Simulation summary

DFT-LDA predicts that neutral Se on the S site (site 2 of 2) in Hf4S2Se5Te (space group P3m1) (48-site supercell) has a DOS near E_F (about ±0.4 eV) of 0.163 states/eV per atom.
DFT (PBEsol) gives NpSi2 (space group C2/c) a DOS near E_F (about ±0.4 eV) of 1.821 states/eV per atom and a largest local magnetic moment (spin contribution) of 3.307 μB.
r2SCAN meta-GGA predicts that Ga5N3Se3 (space group Pmm2) has a DOS near E_F (about ±0.4 eV) of 0.059 states/eV per atom.
r²SCAN+SOC gives neutral Ag on the Ga site in Ba4Ag2Ga (space group R-3m) (28-site supercell) a DOS near E_F (about ±0.4 eV) of 0.774 states/eV per atom.
r²SCAN+SOC predicts that a neutral P vacancy (4-fold site) in BaCu2P2 (space group P4/nmm) (30-atom cell) (remark: doubtful: the average over energy may be far from the value at the Fermi level itself, and can even change the other way) has a DOS near E_F (about ±0.4 eV) of 0.352 states/eV per atom.
r2SCAN meta-GGA gives HfNb2Mo (space group P4/mmm) a DOS near E_F (about ±0.4 eV) of 1.116 states/eV per atom.
r2SCAN meta-GGA predicts that a substitutional Mn impurity at the Cu site in θ-Al2Cu (with 6.25% manganese) has a DOS near E_F (about ±0.4 eV) of 0.346 states/eV per atom, a spin polarisation near the Fermi level of 0.00 %, a total spin magnetic moment of the cell of 3.373 μB and a largest local magnetic moment (spin contribution) of 2.938 μB.
DFT (PBEsol) predicts that a substitutional Lu impurity at the U site in URuSi (space group Pnma) (on 1 of 8 sublattice sites) (remark: doubtful: the cells may be in different spin or electronic states, so their differences needn't come from the stated change) has a DOS near E_F (about ±0.4 eV) of 1.356 states/eV per atom.